rVV10 run on WHf2Si2 (P4/mbm, #127) (remark: doubtful: it includes the strain energy of another functional's geometry) finished: formation enthalpy = -0.61 eV/atom
r2SCAN+rVV10 run on ScGeNbO6 (P42nm, #102) finished: formation enthalpy = -2.85 eV/atom
HSE06 hybrid DFT run on ZnIr2Cr (P4/mmm, #123) (remark: doubtful: it includes the strain energy of another functional's geometry) finished: formation enthalpy = 0.05 eV/atom
r2SCAN+D3(BJ)-ATM run on InK3Br4 (I4/mmm, #139) finished: formation enthalpy = -1.81 eV/atom
r2SCAN+SOC run on Sc3GeTe2 (C2/c, #15) (remark: doubtful: it includes the strain energy of another functional's geometry) finished: formation enthalpy = -1.26 eV/atom
PET-OMAD-S (machine-learned potential) run on ScY2Mg3 (P4/mmm, #123) finished: formation enthalpy = -0.07 eV/atom
PET-OMAD-S (machine-learned potential) run on Rb2Cs2Au8AsP3 (C222) finished: formation enthalpy = -0.33 eV/atom
r2SCAN meta-GGA run on LiSbSe2 (I41/amd, #141) (remark: doubtful: it includes the strain energy of another functional's geometry) finished: formation enthalpy = -0.71 eV/atom
DFT (PBEsol) run on AgPdSc (Cmcm, #63) finished: formation enthalpy = -0.62 eV/atom
vdW-DF run on ZnCo2Sc3 (P4/mmm, #123) (remark: doubtful: it includes the strain energy of another functional's geometry) finished: formation enthalpy = -0.39 eV/atom
OFR2 run on Co6FeHf2 (C2/m, #12) (remark: doubtful: it includes the strain energy of another functional's geometry) finished: formation enthalpy = -0.24 eV/atom
SOGGA run on In5YCa4 (P4/mmm, #123) (remark: doubtful: it includes the strain energy of another functional's geometry) finished: formation enthalpy = -0.49 eV/atom
vdW-DF-C09 run on Ca2AgGaN (P21/m) (remark: doubtful: it includes the strain energy of another functional's geometry) finished: formation enthalpy = -0.75 eV/atom
PET-MAD-S 1.6 (machine-learned potential) run on RbCl2F (P4/mmm, #123) finished: formation enthalpy = -1.55 eV/atom
HSE06 hybrid DFT run on Ni5As (C2/m, #12) (remark: doubtful: it includes the strain energy of another functional's geometry) finished: formation enthalpy = -0.04 eV/atom
DFT (PBEsol) run on Li2MgSiSeS3 (Cm, #8) finished: formation enthalpy = -1.11 eV/atom
SG4 run on WTa2TeS5 (Cm, #8) (remark: doubtful: it includes the strain energy of another functional's geometry) finished: formation enthalpy = -0.82 eV/atom
r2SCAN meta-GGA run on TiVLiSe4 (Cm, #8) (remark: doubtful: it includes the strain energy of another functional's geometry) finished: formation enthalpy = -1.22 eV/atom
revTPSS run on Sn3Ge5 (P-43m, #215) finished: formation enthalpy = 0.03 eV/atom
PET-OMAD-S (machine-learned potential) run on WMoSe2Te2 (C2/m) (remark: doubtful: it includes the strain energy of another functional's geometry) finished: formation enthalpy = -0.37 eV/atom
r2SCAN meta-GGA run on Sn2Cu (Pnma, #62) finished: formation enthalpy = 0.12 eV/atom
SevenNet-0 (machine-learned potential) run on Pd6La2B (P-3m1, #164) finished: formation enthalpy = -0.72 eV/atom
r2SCAN+rVV10 run on Al2Cu2Ni (Cm, #8) finished: formation enthalpy = -0.32 eV/atom
TM run on NiMgO3 (R-3, #148) finished: formation enthalpy = -1.64 eV/atom
r2SCAN+rVV10 run on Co4Ti3ZrGe4 (Cm, #8) finished: formation enthalpy = -0.55 eV/atom
SevenNet-0 (machine-learned potential) run on SnLiAs (R-3m, #166) finished: formation enthalpy = -0.40 eV/atom
r2SCAN meta-GGA run on Co2RhIrZr4 (Amm2, #38) finished: formation enthalpy = -0.56 eV/atom
MACE-MPA-0 (machine-learned potential) run on GaLuO3 (R-3c, #167) finished: formation enthalpy = -2.81 eV/atom
LAK run on K4I3Cl (Pm-3m) finished: formation enthalpy = -1.91 eV/atom
PET-OMAD-S (machine-learned potential) run on ZnHg2Cd2S5 (Cm, #8) finished: formation enthalpy = -0.48 eV/atom
DFT (PBEsol) run on Ag3Cu2 (P4/nmm) finished: formation enthalpy = 0.03 eV/atom
r2SCAN meta-GGA run on BP (P42/mnm, #136) finished: formation enthalpy = -0.34 eV/atom; vs observed: BP (cubic, F-43m): formation enthalpy = -29 kcal/mol (295 K, from violet phosphorus)